Task: estimate the B2GP-PLYP-D3(BJ)//ωB97X-D3(BJ) result for gas-phase NiF⁺ production via e⁻ + NiF(OH) → NiF⁺ + OH + 2e⁻ (remark: not checked against measurements).
Answer: minimum energy thermochemically required for the reaction at 0 K 13.29 eV

Q: What does RPBE//rev-vdW-DF2 give for AlFI adsorbed on Al-terminated Al3Ti(110) (remark: the same calculation in rev-vdW-DF2 missed its lab check)?
A: The formation energy relative to Al(s), HF(g), HI(g) and H2(g) is -3.10 eV.

Task: estimate the transition-state theory with Eckart tunneling on r²SCAN-D4//ωB97X-D3(BJ) result for the gas-phase formation of RhH(CO)2 and Al(CH3)2Cl from RhCl(CO)2 and AlH(CH3)2 via ligand exchange (remark: not checked against measurements; in ωB97M-V at 300 °C it's limited by collisions, so only an upper bound; overstated, as the saddle lies below the reactants; the pair may be trapped as a complex).
Answer: common logarithm of the high-pressure limiting rate coefficient in cm³ molecule⁻¹ s⁻¹ at 100 °C -9.5, common logarithm of the high-pressure limiting rate coefficient in cm³ molecule⁻¹ s⁻¹ at 200 °C -9.4, common logarithm of the high-pressure limiting rate coefficient in cm³ molecule⁻¹ s⁻¹ at 300 °C -9.4 and common logarithm of the high-pressure limiting rate coefficient in cm³ molecule⁻¹ s⁻¹ at 400 °C -9.4

Q: What does DFT-r2SCAN give for an O atom (bonded to 2 In and 1 Ga; 2.97 Å from the defect) at an O vacancy holding one H (charge +1; as H on metal; the missing O was bonded to 2 In and 1 Ga; nearest metals In at 2.0 Å, In at 2.4 Å, Ga at 2.4 Å, Ga at 3.2 Å and Zn at 3.5 Å) in amorphous 3:1:2 indium-gallium-zinc oxide (remark: not checked against measurements; a learned potential made the glass; without the cell's charged background, about 0.2 eV higher per unit of positive charge; with the core hole its sign may differ)?
A: The initial-state O 1s core-level binding energy shift relative to the O average in the defect-free film is 0.07 eV and the initial-state ΔBE(O 1s) vs. the same atom without the defect is -0.01 eV.

Q: What does rev-vdW-DF2 on r²SCAN+rVV10 geometries give for single Ta atom on free-standing monolayer 1H-WS2 with a V_WS3 vacancy complex (one W and three neighbouring S, cut from the upper face) (remark: not checked against measurements; leaving the opening costs more)?
A: The top-to-bottom penetration barrier (E_b) from the as-landed adsorbed state is 0.00 eV and the E_a for penetration of the sheet from below, from the landing site is 0.98 eV.

Task: estimate the transition-state theory on optB88-vdW//r²SCAN+rVV10 result for the reaction HfI4 → HfI3* + I* at a full inhibitor layer of ethanol (bound by EtOH → C2H5O* + ½ H2; 6.7 per nm²), less one molecule per cell, on bare W(110) (1.48 nm² cell, gas at 10 Pa) (remark: not checked against measurements; a lower path may exist; from a constrained structure, not a true saddle; the inhibitors move aside, over an unknown barrier; the product can fall back, so it assumes a further step that takes 1 s; the reference layer relaxed to a lower form; the top may be a constrained point on the way into the layer; with estimated vibrations).
Answer: lg(r_net / s⁻¹) per site, competing pathways excluded, T = 150 °C -16.1, lg(r_net / s⁻¹) per site, competing pathways excluded, T = 250 °C -15.7 and lg(r_net / s⁻¹) per site, competing pathways excluded, T = 350 °C -15.5

Q: What does CCSD(T)//ωB97X-D3(BJ) give for the dissociative attachment process e + C2H5I → H⁻ + CH2ICH2 in the gas phase (parent molecule: iodoethane) (remark: not checked against measurements)?
A: The minimum energy thermochemically required for the reaction at 0 K is 3.36 eV.

Task: estimate the ωB97X-D3(BJ) result for gaseous PH2Br (name: bromophosphine).
Answer: vibrational wavenumber in the harmonic approximation (mode 1 out of 6, lowest first) 424 cm^-1, vibrational wavenumber in the harmonic approximation (mode 2 out of 6, lowest first) 827 cm^-1, vibrational wavenumber in the harmonic approximation (mode 3 out of 6, lowest first) 845 cm^-1, vibrational wavenumber in the harmonic approximation (mode 4 out of 6, lowest first) 1134 cm^-1, vibrational wavenumber in the harmonic approximation (mode 5 out of 6, lowest first) 2451 cm^-1 and vibrational wavenumber in the harmonic approximation (mode 6 out of 6, lowest first) 2458 cm^-1